Within r2SCAN shifted to the HSE06 gap, MnRh5S8 (space group F-43m) is found to have a 589 nm absorption coefficient due to k-conserving transitions of 47 per μm and an ideal solar conversion efficiency of a 0.5 micron thick PV cell without phonon-assisted absorption of 26.8 %.
La3Ni2Ge3 (space group Cmcm) was studied in r²SCAN, where its Re(ε) at 633 nm equals 5.1 and its imaginary part of the dielectric function at 633 nm equals 15.
Tl2CaNpS4 (space group P2/m) was studied in r2SCAN+rVV10, where its electron m* (∥ b) equals 2.7 m0 and its electron effective mass along a equals 2.8 m0.
Within r2SCAN+rVV10, HgIn2PaBr6 (space group C2) is found to have a total magnetic moment per atom of 0.10 μ_B/atom.
Within r²SCAN, ZrAsH (space group P-6m2) is found to have an As quadrupolar coupling constant C_Q (absolute value) of 10.9 MHz, an As NQR frequency ν_NQR (highest line) of 5.45 MHz, a hydrogen electric field gradient (V_zz) of -0.61 ×10²¹ V/m², a (V_xx − V_yy)/V_zz at the H site of 0.00, a H quadrupolar coupling constant C_Q (absolute value) of 0.042 MHz and a H NQR frequency ν_NQR (highest line) of 0.032 MHz.
LaMgIr4 (space group F-43m) was studied in r²SCAN (remark: elastically unstable), where its calculated density equals 14.4 g/cm^3.
Within r²SCAN, Ca2Zn2In (space group Immm) is found to have an interband contribution to ε_2 at 3 eV of 5.7 and an interband contribution to ε_2 at 5 eV of 5.3.
SrAu2Al (space group Pnma) was studied in r²SCAN, where its L* equals 83, its a* equals 0.00, its color parameter b* equals 3 and its colour coordinate C* (CIELAB) equals 3.
CaInMo2O8 (space group I-4) was studied in r2SCAN+U shifted to the HSE06 gap, where its static index of refraction (electronic only) equals 2.33, its electronic dielectric constant equals 5.41, its refractive index at a wavelength of 589 nm equals 2.25, its double refraction at long wavelengths equals 0.136, its birefringence at a wavelength of 589 nm equals 0.726 and its direct absorption onset at α = 1 μm⁻¹ equals 1.81 eV.
Ba2AlTe4 (space group P2_1/m) was studied in r2SCAN+rVV10, where its bulk modulus B_0 equals 30 GPa.
Ba4Sr15Mg (space group P4/mmm) was studied in r²SCAN, where its atomic volume equals 56.4 Å³/atom.
Pt4AuP (space group C2/c) was studied in r²SCAN, where its platinum 5d occupation number per atom equals 9.0, its DOS-weighted average of E − E_F over occupied Pt 5d states equals -3.29 eV, its gold 5d occupation number per atom equals 9.7, its DOS-weighted average of E − E_F over occupied Au 5d states equals -4.02 eV, its phosphorus 3p occupation number per atom equals 3.3 and its DOS-weighted average of E − E_F over occupied P 3p states equals -6.27 eV.
Within r2SCAN shifted to the HSE06 gap + SOC, CsCl-type potassium iodide is found to have a direct absorption onset at α = 10 μm⁻¹ of 5.50 eV, a 589 nm absorption coefficient due to k-conserving transitions of 0.00 per μm and an ideal solar conversion efficiency of a 0.5 micron thick PV cell without phonon-assisted absorption of 0.0 %.
rutile-type calcium bromide was studied in r2SCAN+rVV10, where its calcium electric field gradient (V_zz) equals -0.52 ×10²¹ V/m², its (V_xx − V_yy)/V_zz at the Ca site equals 0.50, its Ca quadrupolar coupling constant C_Q (absolute value) equals 0.508 MHz, its Ca NQR frequency ν_NQR (highest line) equals 0.106 MHz, its bromine electric field gradient (V_zz) equals -10.7 ×10²¹ V/m² and its (V_xx − V_yy)/V_zz at the Br site equals 0.48.
Within r2SCAN+rVV10, LaMnInTe3 (space group Cmcm) is found to have an electron effective mass for density of states calculations of 4.2 m0, an effective density of states for electrons at T = 300 K of 2.1e+20 cm^-3, an energy of the next same-spin conduction band above the lowest conduction band of 0.00 eV, a hole eff. mass of 0.61 m0, a hole DOS mass m_dh of 1.1 m0 and an effective density of states at the valence band edge at 300 K of 2.7e+19 cm^-3.
CrPSe3 (space group Pnma) was studied in r2SCAN+rVV10, where its total magnetic moment per atom equals 0.60 μ_B/atom.
Within r²SCAN, YMg6Zr (space group P4/mmm) is found to have a Drude plasma energy ħΩ_p of 2.97 eV, a r.m.s. Fermi speed of 5.68 ×10⁵ m/s, a resistivity–mean free path product (ρλ) of 33.7 ×10⁻¹⁶ Ω m², a lowest plasma frequency ω_p of 2.94 eV, a highest plasma frequency ω_p in any direction of 3.05 eV and a ρ × λ (best axis) of 33.1 ×10⁻¹⁶ Ω m².
Within r²SCAN, CaNbRh2 (space group P4/mmm) is found to have a bulk modulus B_0 of 115 GPa.
The 119Sn Mössbauer resonance in Ba2Pd3Sn4Bi (space group P-4m2) was studied in r²SCAN, where its average isomer shift relative to CaSnO3 or SnO2 equals 2.11 mm/s.
NaCd2MoF8 (space group Cmmm) was studied in r2SCAN+U, where its atomic volume equals 14.7 Å³/atom.
Within r²SCAN, Zr2MnGa8 (space group P4/mmm) is found to have a mean net atomic charge of Zr from Bader analysis of 1.32 e, a mean net atomic charge of Mn from Bader analysis of 0.10 e and a mean net atomic charge of Ga from Bader analysis of -0.34 e.
TiMnGa4 (space group P4/mmm) was studied in r²SCAN, where its modulus of elasticity in shear equals 58.0 GPa, its elastic modulus equals 143 GPa, its Poisson's coefficient ν equals 0.24, its calculated density equals 6.10 g/cm^3, its bulk modulus B equals 89.0 GPa and its universal anisotropy index (5G_V/G_R + K_V/K_R − 6) equals 2.5.
Within r2SCAN+rVV10, C6H2BrClI2 (space group P2_1) is found to have a C–H nearest-neighbor distance of 1.08 Å, a first-neighbor distance r(C–C) of 1.39 Å, a C–Cl nearest-neighbor distance of 1.73 Å, a C–Br nearest-neighbor distance of 1.88 Å and a C–I nearest-neighbor distance of 2.10 Å.
Within r2SCAN+rVV10, antimony trichloride (SbCl3) (space group Pnma) is found to have an electron band mass of 1.20 m0.